When the (201) surface of SrCaAu2As2 (space group Pnnm) is calculated with r2SCAN+rVV10, the surface energy per unit area is 0.86 J/m².
When the (001) surface of nickel germanide (Ni9Ge) (space group No. 83) is calculated with r²SCAN, the surface energy per unit area is 2.34 J/m².
When the (11-21) surface of manganese hafnium oxide (MnHfO3) (space group No. 185) is calculated with r2SCAN+U (remark: may be polar), the surface energy per unit area is 1.32 J/m².
When the (301) surface of yttrium beryllium aluminum oxide (Y2BeAl2O7) (space group No. 113) is calculated with r²SCAN, the surface energy per unit area is 1.43 J/m².
When a Be4SiN4(210) slab (space group No. 215) is calculated with r²SCAN, the surface energy per unit area is 2.06 J/m².
We ran r²SCAN on a perovskite CaMoO3(010) slab and found that its surface energy per unit area is 1.33 J/m².
When the (100) surface of Th5Co2Pd13 intermetallic (space group No. 12) (spin-unpolarized) is calculated with r²SCAN, the surface energy per unit area is 1.54 J/m².
We ran r²SCAN on the (010) surface of manganese zinc nitride (Mn5ZnN2) (space group No. 65) and found that its surface energy per unit area is 1.06 J/m².
We ran r2SCAN+U on a LiNbO3-type MnSnO3(0001) slab and found that its surface energy per unit area is 1.11 J/m².
When the (211) surface of copper vanadium oxide (Cu3V4O12) (space group No. 204) is calculated with r²SCAN, the surface energy per unit area is 0.74 J/m².
When the (01-18) surface of barium indium tin antimonide (BaIn2Sn2Sb2) (space group No. 166) is calculated with r2SCAN+rVV10, the surface energy per unit area is 0.63 J/m².
We ran r²SCAN on a chalcopyrite CdSiAs2(103) slab and found that its surface energy per unit area is 0.76 J/m².
When an AgMg2Ga2NOF12(110) slab (space group No. 8) is calculated with r²SCAN, the surface energy per unit area is 0.56 J/m².
When the (10-13) surface of TcAlC2 (space group P63/mmc) is calculated with r²SCAN, the surface energy per unit area is 2.77 J/m².
When the (110) surface of ruthenium rhenium oxide (RuRe2O6) (space group No. 136) is calculated with r²SCAN, the surface energy per unit area is 1.29 J/m².
When the (111) surface of mercury cobalt fluoride (HgCoF6) (space group No. 225) is calculated with r²SCAN, the surface energy per unit area is 0.14 J/m².
When a L21 Fe2TiSb(331) slab is calculated with r²SCAN, the surface energy per unit area is 1.63 J/m².
We ran r²SCAN on the (01-11) surface of Ni4RhIn intermetallic (space group No. 156) and found that its surface energy per unit area is 1.69 J/m².
We ran r²SCAN on the (10-12) surface of lithium barium arsenide (LiBaAs) (space group No. 187) (remark: may be polar) and found that its surface energy per unit area is 0.63 J/m².
We ran r2SCAN+rVV10 on the (101) surface of potassium thallium mercury telluride (KTlHg2Te4) (space group No. 121) (remark: perhaps lowered by a distortion) and found that its surface energy per unit area is 0.07 J/m².
When a Nb2V9SiB6(001) slab (space group No. 124) is calculated with r²SCAN, the surface energy per unit area is 3.01 J/m².
When the (20-1) surface of La3Ru2In3 intermetallic (space group No. 12) is calculated with r²SCAN (remark: perhaps lowered by a distortion), the surface energy per unit area is 0.91 J/m².
When a Ba2OTe(001) slab (space group No. 129) is calculated with r2SCAN+rVV10, the surface energy per unit area is 0.30 J/m².
When the (110) surface of silver cobalt ruthenium oxide (AgCo3Ru4O12) (space group No. 204) is calculated with r²SCAN, the surface energy per unit area is 1.47 J/m².
We ran r²SCAN on the (10-12) surface of lithium nickel molybdenum nitride (Li2NiMo3N6) (space group No. 182) and found that its surface energy per unit area is 1.80 J/m².
We ran r²SCAN on a Cr2CN(10-10) slab (space group No. 194) and found that its surface energy per unit area is 1.77 J/m².
We ran r²SCAN on the (010) surface of titanium nitride (Ti4N) (space group No. 65) and found that its surface energy per unit area is 2.21 J/m².
We ran r2SCAN+rVV10 on the (10-11) surface of CuSnCl3 (space group R-3c) and found that its surface energy per unit area is 0.19 J/m².
We ran r²SCAN on a full-Heusler Fe2TiSi(331) slab (spin-unpolarized) and found that its surface energy per unit area is 3.34 J/m².
We ran r²SCAN on the (11-20) surface of vanadium iron beryllium silicide (V2Fe4BeSi) (space group No. 166) (spin-unpolarized) and found that its surface energy per unit area is 3.40 J/m².
We ran r²SCAN on the (20-23) surface of Ti2Fe3Al intermetallic (space group No. 194) and found that its surface energy per unit area is 2.56 J/m².
We ran r²SCAN on the (10-1) surface of tantalum nickel platinum boride (Ta4Ni3PtB4) (space group No. 6) (spin-unpolarized) and found that its surface energy per unit area is 3.37 J/m².